Computed values

[r2SCAN+rVV10] AlN(10-10), with one NH2 on each top Al and one H on each top N, after adsorbing 4.3 HCl per nm², 0.93 nm² cell: mean QTAIM (Bader) atomic charge of added H bonded to 1 N = 0.47 e, average H–N distance for added H with 1 bonded N neighbours = 1.043 Å
[r2SCAN+rVV10] Si(110) terminated with 1 ML H (one per top Si atom) and loaded with 0.8 HF/nm², 1.25 nm² surface cell (remark: a rebuilt layer, which a real surface needn't reach): mean QTAIM (Bader) atomic charge of added H bonded to 1 Si = -0.68 e, average H–Si distance for added H with 1 bonded Si neighbours = 1.500 Å
[r2SCAN+rVV10] bromine-modified amorphous HfO₂ in which 3.3 out of 6.7 OH per nm² have been substituted by Br, 1.20 nm² surface cell (remark: a rebuilt layer, which a real surface needn't reach; one patch of a glass that a learned potential made): mean QTAIM (Bader) atomic charge of added Br bonded to 1 Hf = -0.69 e, average Br–Hf distance for added Br with 1 bonded Hf neighbours = 2.712 Å
[r2SCAN+rVV10] initially bare amorphous Al2O3, after replacing 0.9 O per nm² by 2 Cl each, 1.11 nm² cell (remark: a rebuilt layer, which a real surface needn't reach; one patch of a glass that a learned potential made): mean QTAIM (Bader) atomic charge of added Cl bonded to 2 Al = -0.83 e, average Cl–Al distance for added Cl with 2 bonded Al neighbours = 2.300 Å
[r2SCAN+rVV10] rearranged fluorinated rutile TiO₂(110) with F at terminal and bridging sites, after HF adsorption to a coverage of 0.9 nm⁻², 1.15 nm² surface cell (remark: sensitive to the slab's thickness): mean QTAIM (Bader) atomic charge of added H bonded to 1 O = 0.64 e, average H–O distance for added H with 1 bonded O neighbours = 0.971 Å
[r2SCAN+rVV10] Ir(111), with a quarter layer of O in fcc hollows (2×2), after adsorbing 3.9 Cl per nm², 1.02 nm² cell: mean QTAIM (Bader) atomic charge of added Cl bonded to 1 Ir = -0.36 e, average Cl–Ir distance for added Cl with 1 bonded Ir neighbours = 2.287 Å
[r2SCAN+rVV10] initially bare wurtzite ZnO(10-10), after replacing 6.0 O per nm² by 2 Cl each, 1.34 nm² cell: mean QTAIM (Bader) atomic charge of added Cl bonded to 2 Zn = -0.60 e, average Cl–Zn distance for added Cl with 2 bonded Zn neighbours = 2.293 Å
[r2SCAN+rVV10] initially bare (110)-oriented InP after a surface uptake of 8.2 × 10¹⁴ HBr/cm², 1.47 nm² surface cell (remark: a rebuilt layer, which a real surface needn't reach): mean QTAIM (Bader) atomic charge of added H bonded to 1 P = -0.47 e, average H–P distance for added H with 1 bonded P neighbours = 1.409 Å
[r2SCAN+rVV10] β-Si₃N₄(0001) with 6.0 NH₂ and 6.0 NH per nm², after F-for-NH₂ exchange at 4.0 per nm², 1.50 nm² surface cell: mean QTAIM (Bader) atomic charge of added F bonded to 1 Si = -0.89 e, average F–Si distance for added F with 1 bonded Si neighbours = 1.601 Å
[r2SCAN+rVV10] initially bare (101̄0)-oriented GaN after a surface uptake of 6.1 × 10¹⁴ HF/cm², 0.99 nm² surface cell: mean QTAIM (Bader) atomic charge of added H bonded to 1 N = 0.44 e, average H–N distance for added H with 1 bonded N neighbours = 1.026 Å
[r2SCAN+rVV10] initially bare Al(111), after adsorbing 3.6 Br per nm², 0.83 nm² cell: mean QTAIM (Bader) atomic charge of added Br bonded to 2 Al = -0.80 e, average Br–Al distance for added Br with 2 bonded Al neighbours = 2.607 Å
[r2SCAN+rVV10] 4H-SiC(0001), with one H on each top Si atom, after replacing 1.0 H per nm² by F, 0.98 nm² surface cell (remark: on the hexagonally stacked one of this polytype's two terraces): mean QTAIM (Bader) atomic charge of added F bonded to 1 Si = -0.88 e, average F–Si distance for added F with 1 bonded Si neighbours = 1.604 Å
[r2SCAN+rVV10] restructured bare (010) surface of β-Ga₂O₃ following adsorption of 7.3 hydrogen atoms per square nanometer, 1.37 nm² surface cell (remark: a rebuilt layer, which a real surface needn't reach): mean QTAIM (Bader) atomic charge of added H bonded to 1 Ga = -0.37 e, average H–Ga distance for added H with 1 bonded Ga neighbours = 1.539 Å